Computed values

[ωB97M-V//r²SCAN+rVV10] amorphous Si2N2O with 1.7 NH2, 3.4 OH and 3.4 NH per nm², reaction N-H* + Hf(NEtMe)4 → N-Hf(NEtMe)3* + HNEtMe (Hf(NEtMe)4 = tetrakis(ethylmethylamido)hafnium), 1.18 nm² cell (remark: r2SCAN+rVV10 missed its lab check on barriers; crowded by its periodic images; its edge-sharing tetrahedra may be unusually reactive; one patch of a glass that a learned potential made; the slab has a lower form): activation barrier from the adsorbed state = 0.44 eV, transition-state level, with the zero of energy at the separated reactants = -0.97 eV